Formula & Space group & Case & Method & Remark & Result \\
\hline
argutite (GeO$_2$) & - & ruthenium in an interstitial position & DD-RSH-CAM & - & shortest Ru–O bond length, q = +4 1.85 Å; shortest Ru–O bond length, q = +3 1.91 Å; shortest Ru–O bond length, q = +2 1.95 Å; shortest Ru–O bond length, q = +1 1.94 Å \\
polar orthorhombic HfO$_2$ & Pca2$_1$ & ruthenium replacing hafnium & HSE06 & - & shortest Ru–O bond length, q = -4 2.01 Å; off-center distance of the Ru dopant, charge state -4 1.01 Å \\
baddeleyite (ZrO$_2$) & - & ruthenium replacing zirconium & r2SCAN & - & shortest Ru–O bond length, q = +4 1.83 Å; off-center distance of the Ru dopant, charge state +4 0.04 Å; shortest Ru–O bond length, q = -1 2.00 Å; off-center distance of the Ru dopant, charge state -1 0.22 Å; shortest Ru–O bond length, q = -2 2.03 Å; off-center distance of the Ru dopant, charge state -2 0.34 Å \\
LiNbO3-type LiTaO$_3$ & - & ruthenium in an interstitial position & HSE06 & - & shortest Ru–O bond length, q = +5 1.93 Å; shortest Ru–O bond length, q = +4 1.96 Å; shortest Ru–O bond length, q = +3 1.99 Å; shortest Ru–O bond length, q = +2 2.06 Å; shortest Ru–O bond length, q = 0 2.06 Å \\
bixbyite In$_2$O$_3$ & - & ruthenium replacing indium, on the 8a site with 6 O neighbours at a mean 2.18 Å & r2SCAN & - & shortest Ru–O bond length, q = +2 1.98 Å; off-center distance of the Ru dopant, charge state +2 0.00 Å; shortest Ru–O bond length, q = +1 2.03 Å; off-center distance of the Ru dopant, charge state +1 0.00 Å \\
ζ-Nb$_2$O$_5$ & - & ruthenium replacing niobium & r2SCAN & - & shortest Ru–O bond length, q = -2 1.94 Å; off-center distance of the Ru dopant, charge state -2 0.22 Å; shortest Ru–O bond length, q = -3 1.95 Å; off-center distance of the Ru dopant, charge state -3 0.25 Å \\
rutile TiO$_2$ & - & ruthenium replacing titanium & HSE06 & - & shortest Ru–O bond length, q = -2 2.05 Å; off-center distance of the Ru dopant, charge state -2 0.00 Å \\
cubic SrTiO$_3$ & Pm$\bar{3}$m & ruthenium in an interstitial position & r2SCAN & - & shortest Ru–O bond length, q = +4 1.91 Å; shortest Ru–O bond length, q = +3 1.94 Å; shortest Ru–O bond length, q = +1 2.02 Å; shortest Ru–O bond length, q = 0 2.09 Å \\
tetragonal BaTiO$_3$ & - & ruthenium replacing titanium & r2SCAN & the perfect host is probably unstable at 0 K & shortest Ru–O bond length, q = +1 1.90 Å; off-center distance of the Ru dopant, charge state +1 0.11 Å; shortest Ru–O bond length, q = 0 1.94 Å; off-center distance of the Ru dopant, charge state 0 0.11 Å; shortest Ru–O bond length, q = -1 2.04 Å; off-center distance of the Ru dopant, charge state -1 0.12 Å \\
tetragonal PbTiO$_3$ & P4mm & ruthenium replacing lead & r2SCAN & - & shortest Ru–O bond length, q = +4 1.63 Å; off-center distance of the Ru dopant, charge state +4 0.79 Å; shortest Ru–O bond length, q = +1 1.95 Å; off-center distance of the Ru dopant, charge state +1 1.18 Å; shortest Ru–O bond length, q = 0 2.01 Å; off-center distance of the Ru dopant, charge state 0 1.30 Å \\
YAG (Y$_3$Al$_5$O$_{12}$) & - & ruthenium in an interstitial position & r2SCAN & - & shortest Ru–O bond length, q = +5 1.86 Å; shortest Ru–O bond length, q = +4 1.83 Å; shortest Ru–O bond length, q = +3 1.93 Å; shortest Ru–O bond length, q = +2 2.02 Å; shortest Ru–O bond length, q = +1 2.02 Å; shortest Ru–O bond length, q = 0 2.10 Å \\
hexagonal La$_2$O$_3$ & - & ruthenium replacing lanthanum & HSE06 & - & shortest Ru–O bond length, q = -3 2.11 Å; off-center distance of the Ru dopant, charge state -3 1.31 Å \\
HfSiO$_4$ & I4$_1$/amd & ruthenium replacing hafnium & HSE06 & - & shortest Ru–O bond length, q = -1 2.17 Å; off-center distance of the Ru dopant, charge state -1 0.00 Å; shortest Ru–O bond length, q = -2 2.23 Å; off-center distance of the Ru dopant, charge state -2 0.00 Å; shortest Ru–O bond length, q = -4 2.09 Å; off-center distance of the Ru dopant, charge state -4 0.74 Å \\
ferroelectric LiNbO$_3$ & - & ruthenium replacing niobium & r2SCAN & - & shortest Ru–O bond length, q = +3 1.76 Å; off-center distance of the Ru dopant, charge state +3 0.10 Å; shortest Ru–O bond length, q = +1 1.82 Å; off-center distance of the Ru dopant, charge state +1 0.07 Å; shortest Ru–O bond length, q = 0 1.88 Å; off-center distance of the Ru dopant, charge state 0 0.08 Å \\
rhombohedral YOF & - & ruthenium in an interstitial position & r2SCAN & - & shortest Ru–O bond length, q = -2 2.16 Å \\
B-Ta2O5 & C2/c & Ru on Ta's site & HSE06 & - & shortest Ru–O bond length, q = +3 1.69 Å; off-center distance of the Ru dopant, charge state +3 0.13 Å; shortest Ru–O bond length, q = +2 1.73 Å; off-center distance of the Ru dopant, charge state +2 0.10 Å; shortest Ru–O bond length, q = +1 1.72 Å; off-center distance of the Ru dopant, charge state +1 0.10 Å \\
wurtzite BeO & P6$_3$mc & ruthenium in an interstitial position & HSE06 & - & shortest Ru–O bond length, q = +4 1.86 Å; shortest Ru–O bond length, q = +3 1.94 Å; shortest Ru–O bond length, q = +2 2.01 Å; shortest Ru–O bond length, q = +1 2.04 Å; shortest Ru–Be bond length, q = 0 1.89 Å; shortest Ru–Be bond length, q = -1 1.86 Å \\
Pb2ZrTiO6 & R3m & Ru on Ti's site & HSE06 & - & shortest Ru–O bond length, q = +3 1.77 Å; off-center distance of the Ru dopant, charge state +3 0.14 Å; shortest Ru–O bond length, q = +2 1.82 Å; off-center distance of the Ru dopant, charge state +2 0.11 Å; shortest Ru–O bond length, q = +1 1.90 Å; off-center distance of the Ru dopant, charge state +1 0.11 Å \\